Relaxed structures from a DFT study of the reaction Si-O + NH3 → Si-NH2 + H-O of one molecule with one Si-O bond in amorphous TiSi2O6

They can include metastable forms, forms that only their symmetry keeps from distorting, and reference structures, such as a clean host or a free molecule. Many lattices were held, and may come from another functional. Learned potentials proposed many of the starting structures, and made any amorphous part.

A cell of the film with the gas or its products, at a minimum along the reaction's path (3 H, 1 N, 72 O, 24 Si and 12 Ti atoms), relaxed in r2SCAN+rVV10:
112
Lattice="11.3747 0.2908 -0.1007 0.285 11.7383 -0.0142 -0.1017 -0.0138 11.7786" pbc="T T T"
O 7.815 3.164 -0.057
O 10.431 3.82 -0.035
O 2.3 9.47 0.132
O 11.214 8.798 0.178
Si 0.726 9.865 0.179
O 9.651 1.365 0.547
O 4.502 11.105 0.484
Si 9.258 2.948 0.644
O 8.638 7.985 0.632
O 2.495 4.881 0.733
O 10.733 6.315 0.671
Si 3.829 9.633 0.657
Ti 6.254 11.46 0.796
Si 10.236 7.809 0.981
O 4.358 3.176 1.536
O 0.395 10.723 1.492
O 6.403 7.453 1.557
Ti 10.323 0.523 2.004
O 6.203 1.237 2.017
Si 3.101 4.121 1.999
O 6.871 10.488 2.143
O 9.089 3.268 2.224
O 3.9 9.306 2.223
Ti 7.932 7.358 2.407
Si 5.472 2.599 2.569
O 1.895 3.228 2.6
O 10.035 7.998 2.592
O 11.34 1.721 2.808
O 8.284 5.664 2.823
O 6.551 3.739 2.888
O 9.263 11.608 3.018
O 3.617 5.208 3.084
Si 8.099 4.102 3.192
Ti 7.528 11.707 3.516
Si 1.166 2.22 3.614
Si 4.209 9.802 3.73
O 4.63 2.232 3.908
O 4.688 11.367 3.876
O 2.234 1.109 4.11
O 7.947 8.139 4.112
O 5.376 8.836 4.281
Si 3.789 1.006 4.528
Ti 10.145 8.152 4.536
O 2.812 9.704 4.518
O 7.217 1.479 4.573
O 8.453 3.755 4.736
O 0.438 8.555 4.701
Ti 3.556 5.668 4.837
O 0.519 3.009 4.867
O 7.305 10.548 4.881
Si 6.842 9.002 4.97
O 10.333 6.471 5.117
O 2.623 7.17 5.184
Si 1.926 8.619 5.329
Si 7.738 2.583 5.632
O 2.623 4.345 5.595
O 5.158 5.698 5.66
O 9.522 9.024 6.035
O 3.872 1.112 6.13
Si 1.294 3.61 6.154
O 6.542 3.231 6.505
O 6.723 8.463 6.482
O 8.783 1.873 6.671
Si 10.549 6.026 6.693
O 0.338 4.636 6.936
O 1.916 9.095 6.885
O 4.406 9.991 6.991
O 1.727 2.411 7.137
Ti 5.69 4.719 7.108
Si 2.841 1.266 7.377
O 9.191 5.603 7.416
O 11.06 7.423 7.401
Si 9.959 8.643 7.551
O 2.357 11.604 7.577
Si 2.923 10.098 7.691
Ti 5.701 9.068 7.844
O 4.186 4.179 7.988
Si 8.762 1.589 8.255
O 6.72 5.576 8.263
O 10.682 9.892 8.281
O 8.736 8.08 8.446
H 1.256 7.293 8.591
O 4.724 7.712 8.629
O 10.078 0.743 8.704
O 3.698 1.656 8.69
O 7.451 0.758 8.855
Ti 8.27 6.343 8.883
O 6.546 10.269 8.885
O 8.473 2.931 9.127
Si 4.038 3.149 9.226
O 3.098 9.672 9.232
H 0.976 8.679 9.36
Si 10.415 11.025 9.406
N 1.423 7.772 9.482
Ti 3.51 7.95 9.919
O 5.485 3.093 9.96
Si 7.434 11.108 9.97
O 9.016 10.711 10.149
Ti 7.076 2.356 10.227
O 2.864 3.597 10.234
O 9.445 5.766 10.172
H 0.901 7.229 10.169
O 6.995 7.228 10.295
O 3.166 6.208 10.431
O 0.699 5.086 10.554
O 0.247 10.618 10.585
Si 2.29 4.945 10.912
O 6.641 0.631 11.032
Si 10.611 5.292 11.166
O 6.893 10.072 11.322
O 4.553 8.553 11.481
Ti 6.681 8.211 11.632

A cell of the film with the gas or its products, at a minimum along the reaction's path (3 H, 1 N, 72 O, 24 Si and 12 Ti atoms), relaxed in r2SCAN+rVV10:
112
Lattice="11.3747 0.2908 -0.1007 0.285 11.7383 -0.0142 -0.1017 -0.0138 11.7786" pbc="T T T"
O 7.766 3.186 0
O 10.356 3.848 0.038
O 11.187 8.848 0.224
O 2.282 9.548 0.185
Si 0.708 9.907 0.231
O 4.485 11.161 0.464
O 9.613 1.388 0.629
Si 3.829 9.67 0.63
Si 9.2 2.964 0.718
O 10.661 6.355 0.654
O 8.597 8.062 0.661
O 2.295 4.749 0.803
Ti 6.224 11.517 0.819
Si 10.194 7.852 0.994
O 4.262 3.169 1.65
O 6.368 7.528 1.58
O 0.374 10.738 1.57
Ti 10.281 0.51 2.069
O 6.138 1.274 2.096
Si 2.972 4.08 2.078
O 3.978 9.346 2.194
O 6.812 10.533 2.172
O 9.009 3.29 2.292
Ti 7.903 7.409 2.426
O 9.975 7.969 2.614
Si 5.396 2.616 2.678
O 1.812 3.177 2.735
O 8.198 5.702 2.85
O 11.256 1.679 2.966
O 6.467 3.773 2.978
O 9.204 11.576 3.045
O 3.466 5.228 3.114
Si 8.023 4.146 3.243
Ti 7.482 11.739 3.548
Si 4.218 9.838 3.706
Si 1.088 2.177 3.755
O 4.678 11.401 3.937
O 4.576 2.246 4.039
O 7.941 8.177 4.161
O 2.182 1.093 4.257
O 5.352 8.865 4.318
O 2.783 9.752 4.42
O 0.378 8.624 4.525
Si 3.746 0.999 4.646
O 7.234 1.512 4.613
Ti 10.108 8.163 4.572
O 8.411 3.825 4.786
Ti 3.441 5.716 4.852
O 7.272 10.584 4.923
O 0.445 2.989 4.995
Si 6.821 9.037 5
O 10.42 6.525 5.219
O 2.557 7.267 5.206
Si 1.831 8.72 5.205
O 5.055 5.733 5.649
Si 7.741 2.62 5.672
O 2.502 4.437 5.679
O 9.611 9.004 6.123
O 3.819 1.038 6.259
Si 1.226 3.619 6.259
O 6.524 3.248 6.535
O 6.699 8.524 6.518
O 8.795 1.94 6.719
O 1.699 9.276 6.723
Si 10.539 6.066 6.805
O 0.266 4.611 7.078
Ti 5.688 4.764 7.072
O 1.716 2.422 7.215
O 4.219 9.946 7.182
H 2.736 7.138 7.279
O 9.126 5.688 7.436
Si 2.806 1.269 7.517
O 11.088 7.413 7.588
Si 10.015 8.666 7.669
Si 2.683 10.063 7.741
O 2.311 11.631 7.841
Ti 5.707 9.186 7.879
O 4.175 4.239 7.965
O 6.657 5.66 8.231
H 2.916 5.796 8.2
N 2.558 6.757 8.209
Si 8.78 1.656 8.305
H 1.536 6.733 8.299
O 10.717 9.934 8.369
O 8.738 8.146 8.526
O 10.084 0.794 8.744
O 3.658 1.757 8.804
O 4.935 7.844 8.816
O 7.455 0.843 8.9
Ti 8.208 6.415 8.92
O 6.521 10.406 8.901
O 8.487 2.998 9.179
O 2.584 9.344 9.197
Si 4.037 3.27 9.258
Si 10.426 11.08 9.468
Ti 3.469 7.886 9.833
O 5.486 3.212 9.973
Si 7.43 11.191 10.013
O 2.902 3.883 10.211
O 9.322 5.737 10.193
O 9.004 10.78 10.178
Ti 7.064 2.43 10.25
O 6.985 7.225 10.368
O 0.569 5.03 10.535
O 0.216 10.731 10.687
O 2.776 6.497 10.791
Si 2.118 5.044 11.014
O 6.617 0.71 11.066
Si 10.505 5.302 11.181
O 6.88 10.142 11.341
O 4.549 8.624 11.431
Ti 6.628 8.271 11.65

A cell of the film after the reaction (3 H, 1 N, 72 O, 24 Si and 12 Ti atoms), relaxed in r2SCAN+rVV10:
112
Lattice="11.3747 0.2908 -0.1007 0.285 11.7383 -0.0142 -0.1017 -0.0138 11.7786" pbc="T T T"
O 7.786 3.107 -0.02
O 10.39 3.768 0.09
O 2.357 9.444 0.054
Si 0.777 9.82 0.203
O 11.254 8.779 0.313
O 4.531 11.081 0.426
O 9.623 1.301 0.595
Si 3.889 9.596 0.595
Si 9.207 2.879 0.714
O 10.737 6.275 0.711
O 8.655 7.97 0.657
O 2.538 4.951 0.764
Ti 6.265 11.468 0.776
Si 10.24 7.763 1.031
O 0.508 10.762 1.468
O 6.415 7.442 1.584
O 4.265 3.188 1.739
Ti 10.359 0.475 2.027
O 6.126 1.218 2.068
Si 3.015 4.185 2.089
O 3.998 9.267 2.148
O 6.912 10.486 2.102
O 8.992 3.164 2.292
Ti 7.924 7.307 2.448
O 1.776 3.298 2.646
O 9.966 7.877 2.642
Si 5.401 2.551 2.71
O 8.244 5.597 2.832
O 11.298 1.72 2.856
O 6.482 3.698 3.018
O 9.308 11.519 3.024
O 3.443 5.281 3.217
Si 8.043 4.051 3.251
Ti 7.566 11.664 3.508
Si 1.118 2.235 3.659
Si 4.21 9.721 3.675
O 4.613 11.287 3.916
O 2.207 1.124 4.115
O 4.638 2.123 4.084
O 7.915 8.034 4.2
O 5.364 8.768 4.266
O 2.74 9.538 4.282
O 0.326 8.49 4.53
Si 3.723 0.903 4.619
O 7.302 1.423 4.593
Ti 10.064 8.009 4.584
O 8.443 3.752 4.793
O 7.305 10.481 4.836
O 0.483 2.971 4.953
Ti 3.426 5.684 4.988
Si 6.8 8.951 5.014
O 10.425 6.392 5.24
Si 1.79 8.624 5.172
O 2.469 7.192 5.463
Si 7.759 2.545 5.665
O 2.592 4.272 5.712
O 5.073 5.685 5.695
O 9.54 8.89 6.108
O 3.717 0.856 6.232
Si 1.273 3.502 6.263
O 6.525 3.166 6.51
O 6.616 8.533 6.547
O 1.56 9.563 6.539
O 8.827 1.875 6.707
Si 10.628 5.98 6.833
O 4.068 9.619 6.851
H 0.657 9.728 6.876
O 0.36 4.537 7.091
Ti 5.702 4.683 7.106
O 1.653 2.238 7.192
Si 2.774 1.118 7.539
O 9.239 5.608 7.514
O 11.14 7.394 7.537
Si 9.963 8.558 7.641
Ti 5.521 9.114 7.91
O 4.205 4.174 7.997
Si 2.896 9.919 7.966
O 2.367 11.467 7.998
O 10.699 9.898 8.213
Si 8.814 1.585 8.29
O 6.764 5.473 8.272
H 1.454 7.888 8.284
O 4.904 7.5 8.639
O 8.777 8.044 8.583
O 10.127 0.721 8.73
O 3.672 1.681 8.757
N 2.025 8.566 8.798
O 6.618 10.282 8.775
O 7.494 0.76 8.862
Ti 8.257 6.293 8.97
O 8.533 2.916 9.177
Si 4.05 3.176 9.258
O 3.987 9.796 9.272
Si 10.432 10.988 9.404
H 1.408 8.963 9.511
Ti 3.723 7.924 9.868
Si 7.442 11.074 9.934
O 5.509 3.084 9.963
O 9.032 10.674 10.126
Ti 7.095 2.335 10.229
O 2.931 3.721 10.273
O 9.375 5.664 10.268
O 2.863 6.387 10.395
O 6.995 7.139 10.364
O 0.635 4.94 10.607
O 0.268 10.497 10.567
Si 2.221 5.013 10.942
O 6.661 0.604 11.015
Si 10.571 5.217 11.238
O 6.891 10.044 11.272
O 4.636 8.469 11.51
Ti 6.725 8.193 11.661

A cell of the film with the gas or its products, at a minimum along the reaction's path (3 H, 1 N, 72 O, 24 Si and 12 Ti atoms), relaxed in r2SCAN+rVV10:
112
Lattice="11.3747 0.2908 -0.1007 0.285 11.7383 -0.0142 -0.1017 -0.0138 11.7786" pbc="T T T"
O 7.719 3.054 0.058
O 10.326 3.704 0.066
H 4.022 2.066 0.218
O 2.333 9.422 0.215
O 11.247 8.737 0.317
Si 0.75 9.803 0.289
O 9.555 1.241 0.619
O 4.643 10.847 0.586
Si 9.168 2.83 0.748
O 2.524 5.184 0.674
O 10.795 6.206 0.727
O 8.685 7.847 0.667
Si 3.868 9.432 0.732
Ti 6.396 11.341 0.904
H 3.731 0.672 1.05
Si 10.279 7.692 1.051
N 3.864 1.681 1.154
H 2.975 2.083 1.456
O 6.436 7.439 1.614
O 0.445 10.686 1.603
O 4.522 3.882 1.782
Ti 10.413 0.555 2.057
O 6.256 1.159 2.072
Si 3.093 4.569 2.053
O 7.146 10.437 2.194
O 9.066 3.153 2.327
O 3.94 9.06 2.279
Si 5.309 2.56 2.449
Ti 7.959 7.261 2.479
O 0.088 1.629 2.623
O 2.014 3.43 2.55
O 10.01 7.836 2.657
O 8.199 5.548 2.875
O 6.553 3.495 2.986
O 3.242 5.718 3.18
O 9.423 11.756 3.216
Si 8.037 3.979 3.27
Si 1.208 2.381 3.487
Ti 7.652 11.773 3.582
Si 4.205 9.684 3.746
O 4.555 2.143 3.842
O 4.564 11.28 3.786
O 2.174 1.171 3.986
O 7.985 8.073 4.192
O 5.42 8.819 4.348
Si 3.704 0.933 4.456
O 2.817 9.544 4.519
Ti 10.142 8.051 4.619
O 0.444 8.431 4.593
O 7.212 1.422 4.749
O 0.528 3.115 4.756
O 8.434 3.723 4.827
O 7.365 10.535 4.882
Ti 3.468 5.757 4.98
Si 6.897 9.002 4.997
O 10.393 6.416 5.27
Si 1.838 8.595 5.376
O 2.705 4.245 5.591
O 5.161 5.732 5.602
O 2.55 7.162 5.628
Si 7.737 2.571 5.753
O 3.742 0.912 6.072
Si 1.323 3.563 6.101
O 9.663 8.951 6.142
O 6.773 8.521 6.532
O 6.526 3.227 6.605
O 8.805 1.895 6.793
Si 10.696 6 6.846
O 1.639 9.353 6.787
O 1.646 2.267 7
O 0.464 4.584 6.983
Ti 5.729 4.794 7.069
O 4.24 9.867 7.177
Si 2.812 1.22 7.376
O 9.362 5.537 7.591
O 11.225 7.384 7.553
Si 10.124 8.597 7.669
Si 2.718 10.029 7.773
Ti 5.708 9.077 7.865
O 2.412 11.603 7.914
O 4.242 4.385 8.057
O 6.802 5.686 8.131
Si 8.799 1.561 8.365
O 10.782 9.878 8.385
O 8.866 8.043 8.538
O 3.697 1.831 8.58
O 4.838 7.698 8.725
O 10.112 0.719 8.815
O 7.475 0.716 8.921
Ti 8.335 6.329 8.937
O 6.501 10.272 8.937
Si 4.068 3.276 9.207
O 2.659 9.271 9.214
O 8.483 2.884 9.264
Si 10.464 10.987 9.505
Ti 3.571 7.883 9.931
O 5.477 3.067 9.988
Si 7.456 11.055 10.017
O 2.642 6.368 10.143
O 9.032 10.655 10.179
Ti 7.054 2.293 10.292
O 2.954 3.724 10.294
O 9.335 5.675 10.326
O 7.009 7.133 10.328
O 0.574 4.795 10.58
O 0.243 10.61 10.738
Si 2.143 5.008 10.869
O 6.621 0.551 11.083
Si 10.53 5.159 11.25
O 6.959 9.97 11.347
O 4.555 8.375 11.504
Ti 6.78 8.122 11.678

A cell of the film with the gas or its products, at a minimum along the reaction's path (3 H, 1 N, 72 O, 24 Si and 12 Ti atoms), relaxed in r2SCAN+rVV10:
112
Lattice="11.3747 0.2908 -0.1007 0.285 11.7383 -0.0142 -0.1017 -0.0138 11.7786" pbc="T T T"
O 7.731 3.183 0.016
O 10.359 3.728 0.054
O 11.372 8.629 0.198
O 2.414 9.45 0.182
Si 0.813 9.734 0.266
N 0.872 1.191 0.524
H 0.764 2.205 0.542
O 9.515 1.319 0.586
O 4.58 11.094 0.554
Si 9.153 2.894 0.732
O 2.62 4.872 0.668
O 10.786 6.189 0.745
O 8.762 7.958 0.655
Si 3.94 9.606 0.705
H 1.845 0.985 0.758
Ti 6.346 11.486 0.863
Si 10.348 7.708 1.023
O 6.521 7.499 1.594
O 0.455 10.489 1.636
O 4.377 3.129 1.651
Ti 10.584 0.555 1.873
Si 3.116 4.122 1.996
O 6.296 1.271 2.082
O 4.066 9.214 2.246
O 7.022 10.525 2.168
O 9.038 3.241 2.303
O 1.862 3.241 2.547
Ti 8.043 7.365 2.467
O 10.109 7.89 2.628
Si 5.523 2.592 2.681
O 8.318 5.665 2.894
O 9.468 11.659 2.936
O 11.324 1.736 2.973
O 6.55 3.774 3.026
O 3.582 5.218 3.091
Si 8.114 4.114 3.294
Ti 7.791 11.757 3.498
Si 1.194 2.262 3.653
Si 4.34 9.77 3.738
O 4.723 11.354 3.841
O 4.732 2.187 4.043
O 2.303 1.168 4.102
O 8.094 8.126 4.193
O 5.541 8.88 4.331
O 0.564 8.46 4.528
O 2.939 9.639 4.501
Si 3.833 0.955 4.564
O 7.431 1.492 4.611
Ti 10.275 8.067 4.594
O 8.529 3.811 4.833
O 0.61 3.09 4.908
Ti 3.63 5.632 4.86
O 7.525 10.579 4.865
Si 7.013 9.062 5.003
O 10.554 6.439 5.273
O 2.734 7.142 5.274
Si 1.991 8.579 5.261
O 2.767 4.277 5.647
O 5.279 5.651 5.59
Si 7.889 2.579 5.709
O 9.793 8.96 6.114
O 3.858 0.887 6.173
Si 1.423 3.574 6.218
O 6.856 8.574 6.533
O 6.658 3.179 6.576
O 8.934 1.896 6.771
O 1.798 9.178 6.751
Si 10.78 6.016 6.861
O 1.787 2.29 7.123
O 0.541 4.593 7.083
Ti 5.826 4.72 7.066
O 4.331 9.853 7.214
Si 2.89 1.158 7.451
O 9.401 5.577 7.546
O 11.294 7.389 7.596
Si 10.2 8.61 7.656
Si 2.785 9.957 7.755
O 4.304 4.228 7.944
Ti 5.798 9.072 7.902
O 2.42 11.529 7.865
O 6.837 5.656 8.173
Si 8.882 1.589 8.354
O 10.845 9.902 8.367
O 8.914 8.073 8.494
O 3.784 1.692 8.687
O 10.184 0.739 8.844
O 4.886 7.711 8.773
O 7.546 0.756 8.898
Ti 8.381 6.357 8.906
O 6.558 10.315 8.94
O 8.57 2.923 9.234
Si 4.122 3.203 9.175
O 2.687 9.236 9.213
Si 10.505 10.989 9.501
O 5.552 3.139 9.934
Ti 3.639 7.911 9.995
Si 7.501 11.125 10.012
O 2.943 3.708 10.146
O 9.068 10.671 10.167
Ti 7.115 2.367 10.261
O 9.386 5.707 10.293
O 2.763 6.373 10.319
O 7.088 7.263 10.306
O 0.625 4.832 10.593
O 0.276 10.591 10.747
Si 2.21 4.951 10.865
O 6.673 0.645 11.057
Si 10.565 5.185 11.236
H 0.625 0.881 11.337
O 6.971 10.092 11.366
O 4.662 8.551 11.498
Ti 6.849 8.23 11.672

A cell of the film with the gas or its products, at a minimum along the reaction's path (3 H, 1 N, 72 O, 24 Si and 12 Ti atoms), relaxed in r2SCAN+rVV10:
112
Lattice="11.3747 0.2908 -0.1007 0.285 11.7383 -0.0142 -0.1017 -0.0138 11.7786" pbc="T T T"
O 10.288 3.633 0.04
O 7.701 2.947 0.08
O 2.315 9.287 0.155
H 4.959 2.304 0.253
O 11.206 8.674 0.313
Si 0.74 9.715 0.258
O 4.497 10.903 0.623
O 9.578 1.15 0.661
O 2.145 5.222 0.654
O 10.645 6.158 0.68
O 8.606 7.879 0.683
Si 3.832 9.448 0.746
Si 9.165 2.73 0.752
Si 10.2 7.659 1.038
Ti 6.239 11.449 0.952
N 4.819 1.725 1.084
H 3.808 1.654 1.201
O 4.41 4.304 1.563
O 6.377 7.28 1.582
O 0.522 10.609 1.58
H 5.075 4.992 1.715
Si 2.872 4.667 1.979
Ti 10.466 0.432 2.07
O 6.798 1.046 2.256
O 9.076 3.096 2.329
O 3.904 9.032 2.283
O 6.922 10.396 2.257
O 2.115 3.303 2.436
Si 5.694 2.244 2.519
Ti 7.898 7.222 2.471
O 0.131 1.515 2.645
O 9.959 7.796 2.651
O 6.534 3.583 2.833
O 8.234 5.518 2.859
Si 8.065 3.959 3.243
O 2.966 5.745 3.181
O 9.552 11.459 3.228
Si 1.277 2.321 3.421
Ti 7.78 11.541 3.622
O 4.719 2.011 3.788
Si 4.175 9.62 3.763
O 4.568 11.202 3.856
O 2.267 1.178 3.999
O 7.905 7.958 4.21
O 5.349 8.706 4.378
Si 3.779 0.89 4.478
O 2.769 9.484 4.509
O 0.582 3.134 4.64
Ti 10.096 7.99 4.609
O 0.42 8.319 4.621
O 7.293 1.27 4.763
O 8.361 3.653 4.803
Ti 3.417 5.75 4.959
O 7.334 10.384 4.965
Si 6.822 8.868 5.052
O 10.296 6.35 5.266
Si 1.807 8.547 5.398
O 5.135 5.644 5.514
O 2.713 4.23 5.594
Si 7.716 2.469 5.742
O 2.555 7.137 5.699
Si 1.308 3.543 6.035
O 3.812 0.967 6.093
O 9.614 8.905 6.12
O 6.479 3.14 6.556
O 6.677 8.372 6.582
O 8.794 1.876 6.82
Si 10.653 5.954 6.835
O 1.602 9.344 6.785
O 1.615 2.233 6.913
O 0.425 4.542 6.917
Ti 5.694 4.725 7.009
O 4.219 9.821 7.184
Si 2.806 1.241 7.355
O 11.195 7.348 7.514
O 9.349 5.485 7.63
Si 10.087 8.556 7.645
Si 2.693 10.031 7.753
O 2.412 11.61 7.845
Ti 5.65 9.002 7.924
O 4.236 4.373 8.051
O 6.749 5.648 8.07
Si 8.75 1.523 8.387
O 10.716 9.848 8.366
O 8.846 7.989 8.523
O 3.597 1.876 8.61
O 4.7 7.686 8.799
O 7.416 0.686 8.934
O 10.052 0.675 8.856
Ti 8.258 6.295 8.912
O 6.458 10.218 8.969
Si 3.997 3.313 9.242
O 2.593 9.336 9.218
O 8.422 2.854 9.272
Si 10.396 10.929 9.515
Ti 3.437 7.944 9.999
O 5.393 3.068 10.05
Si 7.388 11.016 10.063
O 2.456 6.455 10.174
O 8.966 10.597 10.196
Ti 6.992 2.264 10.287
O 2.862 3.835 10.277
O 6.951 7.243 10.274
O 9.118 5.568 10.352
O 0.391 4.812 10.452
O 0.193 10.529 10.728
Si 1.944 5.061 10.819
O 6.577 0.542 11.091
Si 10.386 5.104 11.208
O 6.851 10.004 11.423
O 4.541 8.39 11.526
Ti 6.692 8.141 11.682

A cell of the film after the reaction (3 H, 1 N, 72 O, 24 Si and 12 Ti atoms), relaxed in r2SCAN+rVV10:
112
Lattice="11.3747 0.2908 -0.1007 0.285 11.7383 -0.0142 -0.1017 -0.0138 11.7786" pbc="T T T"
O 7.718 2.924 0.084
O 10.305 3.616 0.052
O 2.333 9.266 0.161
H 4.979 2.288 0.263
O 11.22 8.66 0.325
Si 0.759 9.698 0.266
O 4.517 10.879 0.632
O 9.598 1.129 0.663
O 2.154 5.209 0.658
O 10.665 6.143 0.687
O 8.622 7.858 0.69
Si 9.181 2.708 0.756
Si 3.85 9.424 0.753
Si 10.216 7.642 1.046
Ti 6.259 11.423 0.959
N 4.837 1.709 1.093
H 3.826 1.641 1.211
O 4.436 4.307 1.531
O 6.394 7.253 1.587
O 0.546 10.596 1.585
H 5.104 4.988 1.699
Si 2.902 4.652 1.971
Ti 10.49 0.42 2.074
O 6.82 1.021 2.261
O 9.089 3.066 2.335
O 3.921 9.005 2.289
O 6.945 10.372 2.262
O 2.155 3.281 2.428
Si 5.717 2.217 2.527
Ti 7.915 7.197 2.476
O 0.156 1.507 2.637
O 9.974 7.777 2.659
O 6.548 3.562 2.839
O 8.255 5.492 2.861
Si 8.082 3.935 3.248
O 2.997 5.719 3.184
O 9.577 11.445 3.234
Si 1.305 2.309 3.412
Ti 7.804 11.519 3.627
O 4.741 1.986 3.795
Si 4.191 9.596 3.769
O 4.581 11.178 3.859
O 2.286 1.161 3.999
O 7.919 7.929 4.217
O 5.367 8.684 4.384
Si 3.796 0.867 4.481
O 2.785 9.458 4.515
O 0.613 3.133 4.626
Ti 10.114 7.964 4.617
O 0.441 8.283 4.631
O 7.31 1.246 4.768
O 8.377 3.63 4.808
Ti 3.446 5.724 4.961
O 7.359 10.358 4.966
Si 6.84 8.845 5.057
O 10.307 6.325 5.277
Si 1.829 8.517 5.406
O 5.163 5.621 5.516
O 2.749 4.201 5.6
Si 7.733 2.445 5.747
O 2.582 7.11 5.704
Si 1.335 3.526 6.027
O 3.826 0.943 6.096
O 9.633 8.886 6.124
O 6.496 3.116 6.562
O 6.695 8.353 6.589
O 8.811 1.852 6.825
Si 10.68 5.934 6.842
O 1.623 9.316 6.792
O 1.623 2.206 6.9
O 0.46 4.529 6.913
Ti 5.717 4.704 7.014
O 4.237 9.802 7.19
Si 2.815 1.221 7.353
O 11.22 7.331 7.515
Si 10.11 8.537 7.648
O 9.387 5.457 7.651
Si 2.711 10.011 7.758
O 2.424 11.589 7.846
Ti 5.666 8.979 7.93
O 4.261 4.36 8.062
O 6.779 5.628 8.068
Si 8.765 1.501 8.392
O 10.735 9.83 8.37
O 8.871 7.965 8.527
O 3.6 1.865 8.607
O 4.713 7.663 8.803
O 7.432 0.663 8.939
O 10.068 0.656 8.863
Ti 8.284 6.271 8.918
O 6.475 10.194 8.976
Si 4.011 3.296 9.246
O 2.612 9.321 9.225
O 8.433 2.832 9.275
Si 10.414 10.908 9.521
Ti 3.452 7.925 10.004
O 5.403 3.038 10.056
Si 7.406 10.992 10.069
O 2.463 6.441 10.176
O 8.983 10.574 10.201
Ti 7.005 2.24 10.292
O 2.876 3.823 10.28
O 6.969 7.224 10.277
O 9.129 5.547 10.368
O 0.402 4.794 10.455
O 0.211 10.509 10.734
Si 1.955 5.045 10.823
O 6.594 0.518 11.097
Si 10.402 5.086 11.218
O 6.869 9.98 11.429
O 4.558 8.367 11.532
Ti 6.708 8.118 11.687

A cell of the film with the gas or its products, at a minimum along the reaction's path (3 H, 1 N, 72 O, 24 Si and 12 Ti atoms), relaxed in r2SCAN+rVV10:
112
Lattice="11.4199 -0.3749 0.1033 -0.3568 11.3142 0.1828 0.1033 0.1897 11.7594" pbc="T T T"
O 1.452 9.533 0.234
O 3.159 7.474 0.272
O 0.281 4.264 0.485
O 6.967 4.475 0.479
O 10.278 7.158 0.744
Si 2.888 8.997 0.713
O 4.261 0.781 0.893
O 9.218 9.525 0.858
Si 3.603 2.238 0.963
O 6.125 10.8 0.989
O 9.468 0.93 1.067
O 4.633 3.361 1.583
O 5.14 6.125 1.722
Ti 6.946 3.059 1.786
O 7.788 6.891 1.824
O 2.309 2.054 1.909
Si 0.629 4.747 1.99
O 2.219 5.229 2.02
Ti 9.25 10.746 2.19
O 2.999 9.182 2.31
Si 6.6 -0.128 2.397
Ti 9.61 6.63 2.378
O 6.494 1.478 2.534
O 10.917 5.39 2.601
O 8.537 3.204 2.698
Ti 3.867 4.795 2.695
Ti 6.628 6.361 3.031
O 0.563 3.53 3.076
O 7.68 10.654 3.111
O 10.809 10.89 3.116
O 6.409 4.294 3.329
Si 1.899 2.672 3.367
O 5.003 10.55 3.364
O 10.069 7.902 3.551
Si 3.565 9.876 3.654
O 3.171 3.553 3.859
O 8.391 5.762 3.964
O 4.489 5.835 4.106
O 6.364 7.819 4.096
Ti 8.016 4.048 4.223
O 2.49 10.944 4.236
O 1.609 1.592 4.522
Ti 0.32 11.188 4.516
O 3.927 8.756 4.769
O 0.404 9.445 4.932
Si 10.676 7.944 5.058
Si 5.403 8.299 5.317
O 0.073 7.02 5.489
Ti 3.1 0.788 5.713
Si 4.117 5.864 5.687
O 10.958 -0.011 5.752
O 2.536 6.103 5.812
O 4.814 0.3 5.922
O 8.166 3.494 6.011
O 9.422 8.28 6.048
O 6.075 9.503 6.177
O 5.049 7.045 6.297
O 4.532 4.505 6.429
Si 1.32 6.859 6.534
O 2.921 2.371 6.623
O 1.941 10.898 6.951
Si 5.241 10.559 7.092
O 9.526 1.614 7.201
O 1.874 8.249 7.16
Si 10.502 0.322 7.262
Si 8.865 3.072 7.42
Si 3.981 3.316 7.351
O 5.265 2.366 7.654
O 0.771 5.887 7.701
Ti 9.136 8.448 7.812
Si 2.445 9.6 7.826
O 6.584 0.084 7.888
O 9.854 4.276 7.894
O 4.07 9.717 7.88
O 0.325 1.191 8.097
O 9.468 10.28 8.084
O 10.122 7.007 8.358
O 7.496 7.903 8.397
Si 10.737 5.505 8.514
O 7.862 2.772 8.723
Ti 6.318 1.656 8.841
O 3.474 3.875 8.782
O 1.872 9.683 9.329
Si 0.372 1.594 9.666
O 7.808 5.649 9.846
H 8.377 11.088 9.805
Si 7.473 7.243 9.904
O 0.668 3.166 9.963
O 5.763 3.442 10.062
O 10.997 5.225 10.091
Si 4.187 3.883 10.23
O 5.565 0.741 10.274
H 7.252 -0.051 10.368
O 1.388 0.544 10.376
O 10.341 0.995 10.4
N 8.259 0.015 10.5
O 8.631 8.118 10.636
O 10.925 9.231 10.579
Si 0.998 10.231 10.565
Ti 7.511 4.019 10.674
O 6.083 7.497 10.707
Si 11.155 3.844 10.9
O 4.165 5.357 10.865
O 9.595 3.265 11.028
O 3.364 2.889 11.209
Si 9.099 1.589 11.328
H 8.139 10.575 11.343
Si 9.848 8.558 11.594
O 4.118 9.99 11.63
Si 5.26 0.049 11.687
O 7.587 2.276 11.705
Ti 4.793 6.758 11.753
